Formula  Space group  System  Method  Remark  Result
single interstitial Au atom in a-La2O3  -  mean over cells' lowest sites  HSE06 on r2SCAN geometries  not checked against measurements; a learned potential made the glass; a charge between them is left out, as it didn't stay on the guest  (3+/+) charge transition level above the VBM 1.20 eV
surface reaction Si3H8(ads) → SiH3SiHSiH3(ads) + H(ads) on Co/Si-terminated CoSi(100) initially covered with 8.5 Cl adatoms per nm²  -  1.17 nm² cell  harmonic transition-state theory on rev-vdW-DF2  this method missed its lab check on clean surfaces' barriers; the surface itself rearranges; the layer rearranges into a higher form than its reference, and a lower one may exist; the barrier may be too low, as DFT didn't follow the whole path  log10 of the reverse rate coefficient in s⁻¹ per surface site at 300 °C, for unit coverages of the reacting species 5.0; base-10 logarithm of the reaction probability per incident gas molecule at 300 °C, if not blocked by the layer -14.3
first TS of aqueous H2O2-mediated Si-Si bond oxidation in the silicon model cluster Si(SiH3)(OH)2-SiH3  -  4 further explicit waters, etchant at 1 mol/L, multistep oxidation; at this point: Si-O forms and H transfer  ωB97M-V/SMD//B3LYP-D4  -  Si(central)–Si(leaving) Wiberg index 0.89; partial charge on the central Si from IAO population analysis 1.08 e; net atomic charge of the leaving Si from IAO population analysis 0.30 e; Wiberg index for the partially formed Si-O bond 0.37
Cl atom loss from gaseous ScCl3(thf) upon electron attachment to leave ScCl2(thf)⁻ as weakly associated fragments  -  thf: tetrahydrofuran  ωB97M-V//ωB97X-D3(BJ)  not checked against measurements; spin-contaminated  reaction threshold energy from thermochemistry at 0 K 5.03 eV
elementary step Co(CH2CCH2)(CO)* + * → Co(CO)* + CH2CCH2* on Co(0001)  -  -  rev-vdW-DF2  the saddle has no imaginary mode on a rigid slab  Co–C distance in the transition state, breaking bond 2.91 Å; net Bader charge of the adsorbate at the transition state -0.86 e; zero-point energy contribution to the forward activation barrier -0.02 eV
otherwise clean InP(111)A 2×2 surface  -  reaction AsH2C(CH3)3(g) + CH3* → AsHC(CH3)3* + CH4(g) (exchange with a surface group; the molecule's H atom bonds to the surface group's C atom, and the rest of the molecule stays on the surface) at a surface In atom, a neighbouring P bears H, 1.80 nm² cell  r2SCAN+rVV10  not checked against measurements  E_ads of the unreacted molecule (negative = bound) -0.84 eV; ΔE_rxn from the separated reactants to the separated products -1.24 eV; product-complex energy relative to the separated reactants (products adsorbed, not yet desorbed) -1.45 eV; desorption energy E_des (gaseous product) 0.20 eV
α-cristobalite SiO2(101) slab bearing 4.9 single silanols (≡Si-OH) per square nanometer of surface  -  band of the antisymmetric C-H stretch of CH2 bonded to two C (mixed with the C-H stretch of CH bonded to two C and Ir; 3 modes per cell) at the reacting site after the step O-H* + Ir(EtCp)(cod) → O-Ir(cod)* + EtCpH (cod = 1,5-cyclooctadiene), 1.6 nm² cell  r2SCAN+rVV10  such values missed their lab check in r2SCAN+rVV10; the product may have lower forms  intensity-weighted mean harmonic frequency 3074 cm-1; Morse estimate of the anharmonic vibrational wave number 2942 cm-1; harmonic wavenumber with deuterium substituted for hydrogen 2274 cm-1
Al2SbAs  #115  Mg substitutional on Al, an ordered alloy  r2SCAN+rVV10 with HSE06 band edges  a further charge may be stable; this method missed its lab check  max. stable charge state q 0.00 e; lowest charge state that is stable -1 e
cyclo[CCCHCHCHCH]* → cyclo[CCCCHCHCH]* + H* on Si/Ti-terminated Ti5Si3(0001)  -  -  harmonic transition-state theory on optB88-vdW//rev-vdW-DF2  the same calculation in rev-vdW-DF2 missed its lab check on barriers; the program warned about an electronic state  log10 of the forward rate constant in s⁻¹ at 200 °C -0.1; log10 of the forward rate constant in s⁻¹ at 300 °C 2.1; log10 of the forward rate constant in s⁻¹ at 400 °C 3.7; log10 of the reverse rate coefficient in s⁻¹ per surface site at 300 °C, for unit coverages of the reacting species -4.1
Ru(0001), with a quarter layer of O in hcp hollows (2×2)  -  band of the C-H stretch of CH3 bonded to N (the 3rd highest in wavenumber of 4 such; one mode per cell) at the reacting site after the step Hf(NMe2)4 → Hf(NMe2)3* + NMe2*, 1.0 nm² cell  GGA-PBEsol  such values missed their lab check in r2SCAN+rVV10; the product may have lower forms  harmonic vibrational wavenumber ν̃ 2740 cm-1
cluster of 4 Nb atoms on pristine, unpassivated wurtzite ZnO(10-10)  -  lowest form found, unreacted with the surface  rev-vdW-DF2  the same calculation in r2SCAN+rVV10 missed its lab check; rests on an intact structure that is metastable against reacting with the surface; the program warned about an electronic state; the flat form isn't level  binding energy per atom relative to free atoms (positive = bound) 5.46 eV
amorphous In-Ga-Zn-O (In:Ga:Zn = 5:1:3)  -  O atom (bonded to 4 In; to 3 In and 1 Zn without the defect; 3.90 Å from the defect) at an O vacancy (charge +2; the missing O was bonded to 2 In and 2 Zn; nearest metals In at 2.1 Å, Zn at 2.4 Å, In at 2.5 Å, Zn at 2.7 Å and Zn at 2.9 Å)  r²SCAN  not checked against measurements; a learned potential made the glass; includes a lasting rearrangement of the glass; without the cell's charged background, about 0.2 eV higher per unit of positive charge; with the core hole its sign may differ  initial-state ΔBE(O 1s) vs. the O mean in the defect-free film -0.17 eV; O 1s BE shift (initial state only, same atom, defective minus pristine) 0.11 eV
SiH3SiHSiH3 adsorbed on Cl-precovered (8.7 nm⁻²) Si-terminated NiSi2(111)  -  1.15 nm² cell  RPBE//rev-vdW-DF2  the same calculation in rev-vdW-DF2 missed its lab check on clean surfaces; the surface itself rearranges  formation energy (reference species: SiH4(g), H2(g)) 2.12 eV; change in E_ads with respect to the pristine surface (positive = less strongly bound) 2.14 eV
amorphous In-Ga oxide (In:Ga = 1:5)  -  Ga atom (bonded to 4 O at 1.82 to 1.89 Å) (the 4th highest in coupling of 5 such), defect-free, quenched sample 6  HSE06 on r2SCAN geometries  such values missed their lab check; a learned potential made the glass  C_Q(⁷¹Ga) -15.8 MHz
4H-SiC  -  pair made of a Mg substitutional on Si and a Mg substitutional on Si, on the hexagonal site of Si and the quasi-cubic site of Si, net spin 3 μB at charge -1 and 2 μB at charge -2, in a metastable form at charge -2  HSE  the spin is unsure; the pair isn't bound at some charges  ΔQ (-1/-2) 0.79 amu^½ Å; largest atomic displacement between the -1 and -2 charge states 0.09 Å
adatom of fluorine on the (100)-oriented tungsten surface  -  1.2 F atoms/nm², most stable site  rev-vdW-DF2  -  h_F above the clean-surface top atomic plane 2.01 Å; distance between F and the closest W atom 1.92 Å; Bader net atomic charge Q(F) -0.66 e